DFT results

Formula & Space group & Functional & Computed energy band gap [eV] \\
\hline
Mg14FeCrO16 & Pmmm & HSE06 & 2.7 \\